Relaxed structures from a DFT study of La on Mg's site in MgZn3Se4 (P-43m)

They can include metastable forms and reference structures, such as a clean host or a free molecule. Learned potentials proposed many of the starting structures, and made any amorphous part.

A periodic cell (LaMg5Se24Zn18, charge +1), relaxed in r2SCAN:
48
Lattice="-5.7376 -5.7376 5.7376 -5.7376 5.7376 5.7376 -5.7376 0 -11.4751" pbc="T T T"
La -5.76 0.019 -11.445
Zn -8.661 0.016 -8.542
Se -9.863 4.115 -7.344
Se -10.028 -1.466 -7.165
Se -7.167 1.451 -7.225
Zn -8.518 -2.781 -5.738
Mg -11.471 0.032 -5.725
Mg -5.701 0.008 -5.749
Zn -8.529 2.815 -5.707
Se -12.913 -1.465 -4.285
Se -7.15 -1.42 -4.253
Se -9.987 1.474 -4.261
Se -9.831 -4.097 -4.1
Se -13.096 4.079 -4.088
Zn -14.281 0.022 -2.909
Zn -8.578 0.013 -2.863
Zn -2.928 -0.008 -2.949
Zn -11.467 -2.779 -2.79
Zn -11.432 2.783 -2.779
Se -4.248 -1.461 -1.475
Se -7.197 1.493 -1.475
Se -9.989 4.264 -1.467
Se -7.169 -4.236 -1.437
Se -9.983 -1.407 -1.432
Se -12.945 1.434 -1.41
Zn -8.587 -2.842 -0.005
Mg -5.73 0.015 -0.046
Zn -8.598 2.861 0.002
Mg -11.454 0.006 0.06
Se -10.016 -4.23 1.431
Se -7.2 -1.409 1.432
Se -4.239 1.444 1.428
Se -12.941 -1.467 1.484
Se -9.988 1.489 1.484
Se -7.207 4.262 1.475
Zn -5.718 -2.775 2.798
Zn -5.752 2.797 2.797
Zn -11.466 -2.869 2.872
Zn -14.264 -0.015 2.948
Zn -8.599 0.008 2.864
Zn -11.456 2.872 2.868
Se -7.361 -4.09 4.101
Se -10.04 -1.416 4.256
Se -7.201 1.475 4.27
Zn -8.672 -2.771 5.743
Zn -8.672 2.805 5.712
Mg -11.496 0.003 5.756
Se -10.033 1.445 7.232

A periodic cell (LaMg5Se24Zn18, charge -1), relaxed in r2SCAN:
48
Lattice="-5.7376 -5.7376 5.7376 -5.7376 5.7376 5.7376 -5.7376 0 -11.4751" pbc="T T T"
Zn -8.559 0.185 -8.619
Se -9.922 -1.147 -7.226
Se -7.091 1.53 -7.209
Zn -9.349 -3.507 -6.488
Mg -5.817 -0.062 -5.694
Mg -11.422 0.102 -5.72
Zn -8.521 2.822 -5.701
Se -12.824 -1.514 -4.349
Se -7.259 -1.506 -4.28
Se -9.942 1.506 -4.211
Se -13.033 4.152 -4.106
Se -9.819 -4.15 -4.019
Zn -14.196 -0.016 -2.958
Zn -3.059 -0.031 -2.962
Zn -5.809 -2.784 -2.87
Zn -8.484 -0.014 -2.865
Zn -11.356 -2.761 -2.772
Zn -11.41 2.841 -2.788
Se -15.56 -1.614 -1.607
Se -12.868 1.406 -1.475
Se -7.188 -4.212 -1.385
Se -4.291 -1.469 -1.436
Se -9.944 -1.355 -1.372
Se -7.173 1.505 -1.422
Se -9.989 4.267 -1.395
Mg -5.773 -0.027 0.04
Zn -8.601 2.855 0.044
Zn -8.554 -2.781 0.085
Mg -11.46 0.038 0.097
Se -10.091 -4.233 1.388
Se -4.249 1.518 1.371
Se -12.946 -1.448 1.524
Se -9.998 1.514 1.54
Se -7.217 4.286 1.513
Se -7.101 -1.509 1.564
Zn -8.532 -0.007 2.815
Zn -5.713 2.821 2.83
Zn -11.458 -2.867 2.89
Zn -14.287 -0.006 3.013
Zn -5.348 -3.17 3.293
Se -7.571 -4.069 4.018
Se -10.067 -1.346 4.232
Se -7.19 1.509 4.265
La -5.774 -5.552 5.618
Zn -8.699 -2.709 5.704
Zn -8.616 2.86 5.721
Mg -11.514 0.03 5.774
Se -9.934 1.402 7.15

A periodic cell (LaMg5Se24Zn18, charge -3), relaxed in r2SCAN:
48
Lattice="-5.7376 -5.7376 5.7376 -5.7376 5.7376 5.7376 -5.7376 0 -11.4751" pbc="T T T"
Se -7.218 1.33 -7.186
Zn -9.095 -3.617 -6.461
La -11.42 -5.433 -5.747
Mg -5.711 -0.081 -5.749
Zn -8.55 2.739 -5.735
Mg -11.623 -0.017 -5.491
Se -7.159 -1.415 -4.247
Se -9.928 1.424 -4.229
Se -13.039 4.155 -4.126
Se -9.674 -3.966 -4.012
Se -13.243 -1.036 -3.885
Zn -12.011 -3.26 -3.434
Zn -2.901 0.021 -3.057
Zn -5.71 -2.762 -2.926
Zn -11.286 2.923 -2.886
Zn -8.533 -0.073 -2.805
Zn -14.742 0.356 -2.356
Se -10.024 -1.481 -1.526
Se -4.175 -1.415 -1.52
Se -7.157 1.547 -1.525
Se -9.828 4.385 -1.519
Se -7.05 -4.211 -1.436
Se -12.491 1.784 -1.227
Zn -8.594 -2.783 -0.126
Mg -5.716 0.029 -0.122
Mg -11.306 0.011 -0.01
Zn -8.56 2.889 -0.036
Se -10.014 -4.218 1.316
Se -7.261 -1.323 1.347
Se -12.897 -1.453 1.368
Se -4.303 1.348 1.469
Se -9.927 1.534 1.501
Se -7.143 4.242 1.451
Zn -5.811 -2.714 2.729
Zn -11.403 -2.793 2.809
Zn -5.819 2.661 2.843
Zn -8.69 -0.032 2.91
Zn -14.127 0.076 2.858
Zn -3.006 -0.097 3.002
Se -7.446 -4.053 3.944
Se -9.98 -1.522 4.277
Se -7.265 1.379 4.324
Se -4.37 3.885 4.3
Se -4.477 -1.469 4.377
Mg -11.383 -0.036 5.706
Zn -8.616 2.855 5.724
Zn -7.965 -3.295 6.362
Se -10.123 1.597 7.13

A periodic cell (LaMg5Se24Zn18, charge -2, atomic moments summing to 0.5 μB), relaxed in r2SCAN:
48
Lattice="-5.7376 -5.7376 5.7376 -5.7376 5.7376 5.7376 -5.7376 0 -11.4751" pbc="T T T"
Se -9.747 -1.108 -7.457
Se -7.141 1.632 -7.161
Zn -9.236 -3.413 -6.328
Mg -11.324 -0.019 -5.872
Mg -5.846 -0.014 -5.747
Zn -8.637 2.898 -5.707
Se -12.795 -1.561 -4.408
Se -7.191 -1.503 -4.279
Se -9.921 1.393 -4.264
Se -12.902 3.913 -4.262
Se -9.667 -4.033 -3.909
Zn -14.236 -0.163 -2.929
Zn -8.462 -0.039 -2.889
Zn -3.073 -0.037 -2.942
Zn -5.747 2.874 -2.865
Zn -5.785 -2.772 -2.818
Zn -11.403 2.687 -2.842
Zn -11.364 -2.75 -2.728
Se -12.893 1.319 -1.479
Se -4.271 -1.478 -1.374
Se -9.942 -1.319 -1.364
Se -7.196 1.509 -1.446
Se -10.053 4.233 -1.438
Se -7.167 -4.215 -1.329
Zn -8.635 2.856 0.017
Zn -8.583 -2.766 0.087
Mg -11.48 0.023 0.124
Mg -5.779 0.022 0.053
Se -10.112 -4.24 1.386
Se -4.363 1.65 1.372
Se -7.141 -1.473 1.502
Se -12.986 -1.44 1.544
Se -10.033 1.535 1.532
Se -7.292 4.282 1.502
Zn -2.582 0.292 2.53
Zn -8.561 -0.014 2.752
Zn -5.777 2.898 2.907
Zn -14.271 -0.026 3.078
Zn -5.17 -3.336 3.471
Se -7.548 -4.033 3.918
Se -10.092 -1.336 4.198
Se -7.198 1.411 4.223
Se -4.284 4.278 4.285
Zn -8.721 -2.756 5.638
Zn -8.608 2.716 5.707
Mg -11.518 -0.013 5.813
La -5.971 -5.247 5.97
Se -9.936 1.318 7.198

A periodic cell (LaMg5Se24Zn18, atomic moments summing to 0.5 μB), relaxed in r2SCAN with forces of up to 0.14 eV/Å left:
48
Lattice="-5.7376 -5.7376 5.7376 -5.7376 5.7376 5.7376 -5.7376 0 -11.4751" pbc="T T T"
Zn -8.583 -0.043 -8.623
Se -10.008 -1.476 -7.192
Se -7.122 1.382 -7.239
Mg -5.681 -0.038 -5.757
Zn -8.521 -2.812 -5.737
Mg -11.499 -0.042 -5.695
Zn -8.502 2.683 -5.686
Se -12.903 4.221 -4.268
Se -13.029 -1.371 -4.179
Se -7.15 -1.419 -4.24
Se -9.981 1.398 -4.24
Se -9.839 -4.058 -4.051
Zn -2.922 0.001 -2.964
Zn -11.388 2.858 -2.87
Zn -11.544 -2.745 -2.815
Zn -8.588 -0.019 -2.829
Zn -14.566 0.179 -2.588
Se -4.228 -1.463 -1.514
Se -7.194 1.488 -1.484
Se -9.928 4.273 -1.475
Se -7.149 -4.234 -1.438
Se -10.007 -1.427 -1.418
Se -12.847 1.542 -1.428
Mg -5.728 -0.017 -0.09
Zn -8.587 -2.845 -0.016
Mg -11.456 0.034 0.039
Zn -8.577 2.863 0.007
Se -10.024 -4.237 1.409
Se -12.95 -1.473 1.444
Se -7.216 -1.401 1.412
Se -4.234 1.372 1.379
Se -9.978 1.486 1.482
Se -7.169 4.253 1.488
Zn -5.718 -2.792 2.771
Zn -5.786 2.652 2.778
Zn -11.474 -2.87 2.851
Zn -14.247 0.004 2.932
Zn -8.63 -0.021 2.872
Zn -11.449 2.876 2.858
Se -7.427 -4.031 4.073
Se -4.133 3.797 4.131
Se -10.064 -1.441 4.264
Se -7.229 1.392 4.274
Zn -8.579 2.877 5.698
Zn -8.658 -2.747 5.811
Mg -11.465 0.022 5.768
Se -10.005 1.534 7.16
La -11.219 0.181 11.188

A periodic cell (LaMg5Se24Zn18, charge -1), relaxed in r2SCAN:
48
Lattice="-5.7376 -5.7376 5.7376 -5.7376 5.7376 5.7376 -5.7376 0 -11.4751" pbc="T T T"
Se -9.954 -1.205 -7.243
Se -7.138 1.539 -7.233
Zn -9.194 -3.466 -6.32
Mg -5.816 -0.027 -5.719
Mg -11.448 0.071 -5.745
Zn -8.586 2.852 -5.736
Se -12.839 -1.562 -4.363
Se -7.242 -1.486 -4.302
Se -9.96 1.487 -4.246
Se -13.057 4.108 -4.117
Se -9.724 -4.082 -3.945
Zn -3.023 -0.03 -2.983
Zn -5.805 -2.763 -2.872
Zn -14.222 -0.093 -2.947
Zn -8.494 -0.009 -2.893
Zn -11.371 -2.749 -2.75
Zn -11.411 2.817 -2.81
Se -15.685 -1.521 -1.521
Se -12.852 1.356 -1.5
Se -7.187 1.515 -1.456
Se -7.159 -4.209 -1.375
Se -4.289 -1.438 -1.443
Se -9.951 -1.339 -1.389
Se -10.007 4.271 -1.423
Mg -5.79 0.004 0.031
Zn -8.615 2.854 0.018
Zn -8.548 -2.749 0.061
Mg -11.449 0.033 0.106
Se -10.073 -4.228 1.367
Se -4.254 1.54 1.379
Se -12.955 -1.46 1.496
Se -7.134 -1.466 1.518
Se -10.017 1.539 1.529
Se -7.227 4.267 1.485
Zn -8.55 0 2.774
Zn -11.462 -2.873 2.858
Zn -2.866 0.141 2.85
Zn -5.729 2.849 2.855
Zn -14.232 -0.033 3.033
Zn -5.14 -3.446 3.454
Se -7.513 -4.059 3.956
Se -10.074 -1.356 4.204
Se -7.21 1.498 4.252
Zn -8.704 -2.749 5.636
Zn -8.64 2.854 5.693
La -5.842 -5.406 5.825
Mg -11.506 0.008 5.776
Se -9.909 1.357 7.143

A periodic cell (LaMg5Se24Zn18, charge -1), relaxed in r2SCAN:
48
Lattice="-5.7376 -5.7376 5.7376 -5.7376 5.7376 5.7376 -5.7376 0 -11.4751" pbc="T T T"
Se -7.282 1.389 -7.142
Mg -5.694 0.015 -5.78
La -11.497 -5.599 -5.651
Zn -8.524 -2.753 -5.666
Zn -8.559 2.872 -5.699
Se -7.138 -1.364 -4.232
Se -9.993 1.52 -4.249
Se -9.698 -4.112 -4.021
Zn -12.052 -3.39 -3.462
Zn -2.94 -0.023 -3.048
Zn -8.645 -0.001 -2.799
Zn -14.358 0.184 -2.847
Zn -11.475 2.812 -2.797
Se -10.053 -1.491 -1.551
Se -4.247 -1.448 -1.516
Se -7.174 1.519 -1.537
Se -9.966 4.273 -1.492
Se -7.108 -4.239 -1.396
Se -12.943 1.508 -1.345
Zn -8.617 -2.756 -0.091
Mg -5.744 0.031 -0.09
Mg -11.39 -0.036 -0.035
Zn -8.583 2.831 -0.035
Se -10.01 -4.21 1.359
Se -7.242 -1.352 1.397
Se -10.006 1.496 1.448
Se -7.201 4.262 1.396
Se -12.881 -1.462 1.454
Se -4.344 1.392 1.491
Se -1.654 -1.629 1.65
Zn -5.817 -2.747 2.773
Zn -11.473 2.868 2.849
Zn -5.774 2.858 2.803
Zn -11.369 -2.796 2.871
Zn -8.692 -0.012 2.897
Zn -14.158 -0.029 2.954
Zn -3.026 -0.029 2.993
Se -7.385 -4.163 3.969
Se -7.234 1.515 4.234
Se -9.919 -1.523 4.306
Se -4.384 -1.528 4.38
Mg -11.381 -0.061 5.693
Zn -8.673 2.822 5.714
Mg -5.765 0.104 5.755
Zn -7.99 -3.417 6.3
Se -7.255 -1.165 7.249
Se -10.103 1.523 7.215
Se -9.879 -1.582 9.86

A periodic cell (LaMg5Se24Zn18, atomic moments summing to 0.5 μB), relaxed in r2SCAN:
48
Lattice="-5.7376 -5.7376 5.7376 -5.7376 5.7376 5.7376 -5.7376 0 -11.4751" pbc="T T T"
Se -9.817 4.051 -7.384
Se -7.179 1.445 -7.181
La -11.177 -5.396 -5.914
Zn -8.835 -3.07 -5.86
Mg -11.435 0.034 -5.759
Mg -5.778 -0.074 -5.724
Zn -8.54 2.799 -5.682
Se -7.291 -1.551 -4.339
Se -12.864 -1.499 -4.319
Se -9.985 1.466 -4.252
Se -12.919 4.277 -4.249
Se -9.825 -4.144 -3.782
Zn -2.967 -0.036 -2.955
Zn -5.801 -2.838 -2.878
Zn -14.223 -0.01 -2.904
Zn -8.574 -0.046 -2.897
Zn -11.443 2.865 -2.856
Zn -5.742 2.866 -2.87
Zn -11.493 -2.765 -2.697
Se -4.272 -1.485 -1.481
Se -12.88 1.449 -1.484
Se -7.205 1.463 -1.495
Se -9.994 -1.366 -1.376
Se -9.991 4.203 -1.392
Se -7.136 -4.236 -1.348
Mg -5.738 0 -0.054
Zn -8.63 -2.849 0.017
Zn -8.596 2.798 0.032
Mg -11.478 0.054 0.078
Se -10.075 -4.268 1.417
Se -7.219 -1.409 1.432
Se -4.259 1.465 1.381
Se -12.96 -1.447 1.505
Se -10.008 1.491 1.537
Se -7.206 4.254 1.477
Zn -5.717 -2.764 2.83
Zn -2.86 0.062 2.841
Zn -5.759 2.781 2.803
Zn -8.606 -0.001 2.881
Zn -14.237 -0.077 3.104
Se -7.441 -4.069 4.044
Se -4.261 -1.374 4.209
Se -10.07 -1.402 4.261
Se -7.21 1.475 4.277
Zn -8.68 -2.763 5.725
Zn -8.586 2.888 5.748
Mg -11.443 0.028 5.828
Se -9.961 1.484 7.264

A periodic cell (LaMg11Se48Zn36, charge +1), relaxed in r2SCAN with forces of up to 0.11 eV/Å left:
96
Lattice="5.7376 11.4751 5.7376 5.7376 5.7376 -11.4751 -5.7376 11.4751 -5.7376" pbc="T T T"
La 0.001 17.191 -17.185
Zn 2.868 11.476 -14.336
Zn 2.949 17.209 -14.261
Zn 0.018 14.276 -14.245
Se 4.267 12.942 -12.943
Se 1.477 15.751 -12.929
Se 4.304 18.71 -12.907
Se 4.267 24.431 -12.941
Mg 0.013 11.477 -11.465
Mg 5.735 11.482 -11.473
Zn -2.87 14.345 -11.454
Zn 2.874 14.333 -11.464
Mg -0.003 17.21 -11.46
Mg 5.739 17.193 -11.471
Mg 5.737 22.958 -11.472
Zn 2.798 8.682 -11.445
Zn 2.875 20.09 -11.448
Se 4.269 10.017 -9.998
Se 1.472 12.942 -10.006
Se -1.471 15.741 -9.999
Se 4.269 15.735 -10.007
Se 1.468 18.68 -10.006
Se 7.179 18.696 -10.03
Se 4.269 21.499 -9.997
Se 7.205 24.432 -9.999
Zn -2.788 11.493 -8.682
Zn 8.54 17.201 -8.67
Zn 0.01 8.605 -8.601
Zn 2.863 11.485 -8.598
Zn 8.6 11.478 -8.609
Zn 0.008 14.339 -8.616
Zn 5.724 14.328 -8.612
Zn 2.867 17.203 -8.618
Zn 5.72 20.079 -8.61
Zn 2.851 22.935 -8.597
Zn 2.785 5.759 -8.519
Zn 5.717 8.693 -8.515
Se 4.267 7.206 -7.194
Se 1.472 10.003 -7.207
Se 7.221 10.047 -7.158
Se -1.459 12.942 -7.206
Se 4.263 12.941 -7.205
Se 1.476 15.729 -7.223
Se 7.197 15.741 -7.213
Se 4.273 18.667 -7.218
Se 1.459 21.468 -7.202
Se 7.18 21.502 -7.223
Se 4.245 24.384 -7.16
Zn -2.779 14.428 -5.758
Mg 0.022 17.211 -5.773
Zn 2.879 20.073 -5.761
Mg -0.003 5.746 -5.719
Zn -2.79 8.545 -5.712
Zn 2.853 8.602 -5.727
Mg 0.01 11.469 -5.739
Mg 5.695 11.47 -5.715
Zn 2.861 14.335 -5.741
Zn 8.518 14.276 -5.746
Mg 5.729 17.205 -5.738
Se 1.465 7.205 -4.262
Se -1.46 10.013 -4.259
Se 4.248 9.989 -4.258
Se 1.465 12.94 -4.269
Se 4.268 15.732 -4.275
Se -1.424 15.786 -4.252
Se 1.489 18.658 -4.304
Se 7.203 18.675 -4.271
Se 4.303 21.457 -4.299
Se 7.158 12.913 -4.242
Se -4.105 13.123 -4.104
Se 9.834 15.578 -4.089
Zn 0.03 2.947 -2.935
Zn 2.874 5.749 -2.872
Zn 0.004 8.597 -2.862
Zn 5.731 8.596 -2.871
Zn 2.853 11.464 -2.867
Zn 5.711 14.339 -2.853
Zn 0.023 14.352 -2.864
Zn 2.872 17.198 -2.881
Zn -0.019 20.02 -2.946
Se 1.63 21.329 -1.627
Se 1.476 4.281 -1.465
Se 4.268 7.203 -1.469
Se 1.463 9.996 -1.467
Se 4.253 12.93 -1.463
Se 1.472 15.761 -1.466
Se 4.297 18.656 -1.486
Se 7.167 15.727 -1.422
Zn 2.86 8.592 -0.011
Mg 5.733 11.468 -0.005
Zn 2.862 14.342 -0.015
Se 4.243 15.767 1.449
Se 1.467 7.203 1.469
Se 4.258 10.005 1.462
Se 7.201 12.935 1.474
Se 4.126 13.103 4.126

A periodic cell (LaMg5Se24Zn18, charge +1), relaxed in HSE06 with forces of up to 0.12 eV/Å left:
48
Lattice="-5.7376 -5.7376 5.7376 -5.7376 5.7376 5.7376 -5.7376 0 -11.4751" pbc="T T T"
Zn -8.664 0.015 -8.542
Se -9.871 4.121 -7.336
Se -10.03 -1.468 -7.162
Se -7.164 1.445 -7.225
La -11.493 -5.715 -5.714
Zn -8.516 -2.782 -5.738
Mg -11.47 0.028 -5.727
Mg -5.702 0.008 -5.749
Zn -8.53 2.808 -5.709
Se -12.91 -1.466 -4.292
Se -7.149 -1.415 -4.253
Se -9.995 1.468 -4.266
Se -9.837 -4.104 -4.103
Se -13.089 4.088 -4.1
Zn -14.277 0.018 -2.911
Zn -8.582 0.017 -2.861
Zn -2.932 -0.011 -2.949
Zn -11.469 -2.777 -2.789
Zn -11.431 2.788 -2.781
Se -4.249 -1.458 -1.466
Se -7.189 1.49 -1.474
Se -9.989 4.269 -1.462
Se -7.167 -4.234 -1.43
Se -9.988 -1.404 -1.43
Se -12.942 1.432 -1.411
Zn -8.591 -2.838 0
Mg -5.73 0.016 -0.046
Zn -8.594 2.86 0.002
Mg -11.455 0.007 0.059
Se -10.021 -4.233 1.431
Se -7.198 -1.403 1.434
Se -4.247 1.44 1.429
Se -12.94 -1.464 1.474
Se -9.996 1.49 1.478
Se -7.202 4.268 1.469
Zn -5.717 -2.777 2.796
Zn -5.756 2.799 2.799
Zn -11.466 -2.861 2.871
Zn -8.602 0.016 2.865
Zn -11.455 2.877 2.871
Zn -14.257 -0.014 2.95
Se -7.355 -4.099 4.105
Se -10.038 -1.413 4.26
Se -7.194 1.468 4.274
Zn -8.674 -2.778 5.744
Zn -8.671 2.797 5.711
Mg -11.493 0.003 5.755
Se -10.033 1.439 7.232

A periodic cell (LaMg5Se24Zn18, net moment 1 μB), relaxed in HSE06 with forces of up to 0.15 eV/Å left:
48
Lattice="-5.7376 -5.7376 5.7376 -5.7376 5.7376 5.7376 -5.7376 0 -11.4751" pbc="T T T"
Zn -8.586 -0.043 -8.623
Se -10.009 -1.461 -7.188
Se -7.122 1.38 -7.24
Mg -5.678 -0.038 -5.76
Zn -8.523 -2.817 -5.749
Mg -11.499 -0.041 -5.696
Zn -8.512 2.678 -5.692
Se -7.152 -1.423 -4.25
Se -12.899 4.215 -4.276
Se -13.037 -1.353 -4.17
Se -9.99 1.393 -4.244
Se -9.838 -4.064 -4.054
Zn -2.919 0.004 -2.962
Zn -11.389 2.858 -2.868
Zn -11.549 -2.747 -2.821
Zn -8.59 -0.02 -2.83
Zn -14.576 0.191 -2.582
Se -4.224 -1.461 -1.508
Se -7.185 1.483 -1.481
Se -9.932 4.272 -1.472
Se -7.15 -4.236 -1.435
Se -10.014 -1.43 -1.421
Se -12.839 1.531 -1.428
Mg -5.724 -0.02 -0.087
Zn -8.593 -2.844 -0.011
Mg -11.458 0.029 0.037
Zn -8.567 2.867 0.009
Se -10.03 -4.24 1.41
Se -12.953 -1.474 1.433
Se -7.208 -1.402 1.417
Se -4.232 1.373 1.376
Se -9.984 1.486 1.472
Se -7.16 4.254 1.493
Zn -5.71 -2.793 2.779
Zn -5.779 2.651 2.784
Zn -11.477 -2.859 2.85
Zn -14.244 0.002 2.929
Zn -8.637 -0.023 2.869
Zn -11.446 2.877 2.86
Se -7.418 -4.037 4.081
Se -4.144 3.825 4.14
Se -10.066 -1.439 4.272
Se -7.225 1.384 4.276
Zn -8.578 2.862 5.695
Zn -8.655 -2.742 5.816
Mg -11.469 0.021 5.768
Se -10.01 1.523 7.153
La -11.204 0.196 11.182

A periodic cell (LaMg5Se24Zn18, charge -1), relaxed in HSE06 with forces of up to 0.11 eV/Å left:
48
Lattice="-5.7376 -5.7376 5.7376 -5.7376 5.7376 5.7376 -5.7376 0 -11.4751" pbc="T T T"
Se -7.292 -1.574 -9.849
Zn -8.562 0.189 -8.625
Se -9.932 -1.151 -7.228
Se -7.093 1.532 -7.206
Zn -9.294 -3.478 -6.437
Mg -5.833 -0.061 -5.68
Mg -11.43 0.103 -5.719
Zn -8.524 2.823 -5.697
Se -12.83 -1.506 -4.345
Se -7.284 -1.54 -4.307
Se -9.949 1.5 -4.214
Se -9.828 -4.16 -4.016
Zn -14.202 -0.009 -2.953
Zn -3.058 -0.038 -2.978
Zn -5.808 -2.792 -2.88
Zn -8.481 -0.021 -2.88
Zn -11.36 -2.751 -2.771
Zn -11.404 2.858 -2.79
Se -15.567 -1.618 -1.61
Se -12.848 1.405 -1.477
Se -7.19 -4.206 -1.382
Se -4.306 -1.46 -1.437
Se -9.942 -1.347 -1.375
Se -7.17 1.497 -1.427
Se -9.999 4.279 -1.374
Mg -5.787 -0.032 0.048
Zn -8.601 2.847 0.043
Zn -8.55 -2.762 0.092
Mg -11.453 0.036 0.099
Se -10.089 -4.229 1.383
Se -4.255 1.519 1.365
Se -12.943 -1.441 1.518
Se -9.998 1.507 1.537
Se -7.21 4.285 1.498
Se -7.088 -1.519 1.584
Zn -8.531 -0.009 2.814
Zn -5.726 2.812 2.826
Zn -11.459 -2.86 2.888
Zn -14.284 -0.012 3.023
Zn -5.319 -3.214 3.319
Se -7.573 -4.075 4.006
Se -10.067 -1.343 4.234
Se -7.196 1.504 4.272
La -5.769 -5.543 5.606
Zn -8.693 -2.71 5.697
Zn -8.621 2.873 5.718
Mg -11.512 0.035 5.77
Se -9.93 1.402 7.141

A periodic cell (LaMg5Se24Zn18, charge -3), relaxed in HSE06:
48
Lattice="-5.7376 -5.7376 5.7376 -5.7376 5.7376 5.7376 -5.7376 0 -11.4751" pbc="T T T"
Se -7.21 1.327 -7.177
Zn -9.082 -3.594 -6.455
La -11.411 -5.408 -5.749
Mg -5.713 -0.089 -5.738
Zn -8.549 2.74 -5.73
Mg -11.626 -0.02 -5.481
Se -7.176 -1.435 -4.268
Se -9.928 1.41 -4.228
Se -13.027 4.164 -4.141
Se -9.68 -3.954 -4.017
Se -13.254 -1.035 -3.88
Zn -12.01 -3.247 -3.42
Zn -2.904 0.012 -3.053
Zn -5.716 -2.764 -2.929
Zn -11.285 2.922 -2.888
Zn -8.526 -0.082 -2.803
Zn -14.747 0.358 -2.36
Se -10.037 -1.493 -1.542
Se -4.185 -1.417 -1.511
Se -7.149 1.545 -1.525
Se -9.831 4.39 -1.511
Se -7.052 -4.212 -1.433
Se -12.477 1.798 -1.2
Zn -8.604 -2.786 -0.127
Mg -5.721 0.029 -0.123
Mg -11.296 0.005 -0.015
Zn -8.562 2.879 -0.037
Se -10.016 -4.221 1.324
Se -7.265 -1.322 1.343
Se -12.889 -1.447 1.362
Se -7.139 4.25 1.435
Se -4.31 1.346 1.466
Se -9.935 1.529 1.499
Zn -5.804 -2.704 2.729
Zn -11.398 -2.786 2.814
Zn -5.832 2.659 2.837
Zn -8.696 -0.041 2.91
Zn -14.129 0.08 2.855
Zn -2.996 -0.092 2.996
Se -7.445 -4.049 3.947
Se -9.961 -1.542 4.296
Se -7.259 1.36 4.328
Se -4.372 3.888 4.293
Se -4.476 -1.452 4.383
Mg -11.377 -0.041 5.69
Zn -8.611 2.85 5.721
Zn -7.98 -3.285 6.36
Se -10.125 1.589 7.122

A periodic cell (LaMg5Se24Zn18, charge -2, net moment 1 μB), relaxed in HSE06 with forces of up to 0.12 eV/Å left:
48
Lattice="-5.7376 -5.7376 5.7376 -5.7376 5.7376 5.7376 -5.7376 0 -11.4751" pbc="T T T"
Se -9.742 -1.109 -7.461
Se -7.142 1.621 -7.157
Se -10.036 4.292 -7.174
Zn -9.217 -3.397 -6.321
Mg -11.322 -0.026 -5.878
Mg -5.854 -0.02 -5.734
Zn -8.643 2.892 -5.708
La -11.686 -5.224 -5.525
Se -12.794 -1.551 -4.413
Se -7.212 -1.524 -4.292
Se -9.93 1.382 -4.27
Se -12.895 3.931 -4.268
Se -9.673 -4.028 -3.913
Zn -14.238 -0.165 -2.925
Zn -8.464 -0.04 -2.889
Zn -3.072 -0.033 -2.937
Zn -5.789 -2.78 -2.824
Zn -11.401 2.692 -2.841
Zn -11.378 -2.748 -2.732
Se -12.887 1.317 -1.48
Se -4.284 -1.474 -1.368
Se -9.949 -1.321 -1.368
Se -7.191 1.508 -1.442
Se -10.062 4.243 -1.427
Se -7.171 -4.219 -1.333
Zn -8.641 2.854 0.02
Zn -8.574 -2.76 0.088
Mg -11.478 0.021 0.123
Mg -5.789 0.013 0.063
Se -10.105 -4.238 1.383
Se -4.369 1.641 1.373
Se -7.119 -1.495 1.523
Se -12.984 -1.438 1.53
Se -10.037 1.524 1.531
Se -7.286 4.286 1.5
Zn -2.581 0.297 2.528
Zn -8.555 -0.021 2.749
Zn -11.481 -2.856 2.87
Zn -5.776 2.898 2.913
Zn -14.272 -0.028 3.071
Zn -5.167 -3.331 3.461
Se -7.542 -4.026 3.919
Se -10.086 -1.333 4.204
Se -7.196 1.402 4.23
Zn -8.72 -2.758 5.645
Zn -8.61 2.722 5.707
Mg -11.52 -0.012 5.808
Se -9.934 1.313 7.193

A periodic cell (LaMg5Se24Zn18, charge +1), relaxed in DD-RSH-CAM with forces of up to 0.20 eV/Å left:
48
Lattice="-5.7376 -5.7376 5.7376 -5.7376 5.7376 5.7376 -5.7376 0 -11.4751" pbc="T T T"
La -5.755 0.02 -11.453
Zn -8.673 0.016 -8.534
Se -9.858 4.107 -7.349
Se -10.04 -1.467 -7.152
Se -7.155 1.435 -7.225
Mg -5.701 0.008 -5.75
Zn -8.509 -2.776 -5.737
Mg -11.47 0.028 -5.726
Zn -8.522 2.8 -5.709
Se -12.901 -1.466 -4.301
Se -7.139 -1.406 -4.255
Se -10.002 1.464 -4.273
Se -9.826 -4.094 -4.092
Se -13.103 4.073 -4.086
Zn -2.938 -0.01 -2.956
Zn -14.269 0.019 -2.918
Zn -8.582 0.02 -2.861
Zn -11.469 -2.77 -2.782
Zn -11.43 2.78 -2.773
Se -4.253 -1.452 -1.46
Se -7.183 1.485 -1.469
Se -9.995 4.276 -1.457
Se -7.158 -4.237 -1.421
Se -9.991 -1.393 -1.42
Se -12.94 1.422 -1.401
Zn -8.591 -2.837 0
Mg -5.731 0.016 -0.048
Zn -8.594 2.86 0.002
Mg -11.455 0.007 0.061
Se -10.029 -4.235 1.422
Se -7.195 -1.393 1.425
Se -4.247 1.43 1.418
Se -12.936 -1.458 1.468
Se -10.001 1.485 1.473
Se -7.197 4.273 1.465
Zn -5.717 -2.771 2.789
Zn -5.756 2.792 2.791
Zn -11.467 -2.861 2.87
Zn -8.602 0.019 2.865
Zn -11.454 2.878 2.872
Zn -14.251 -0.013 2.957
Se -7.366 -4.088 4.094
Se -10.048 -1.403 4.262
Se -7.187 1.463 4.281
Zn -8.68 -2.772 5.743
Zn -8.679 2.788 5.711
Mg -11.495 0.003 5.756
Se -10.042 1.428 7.231
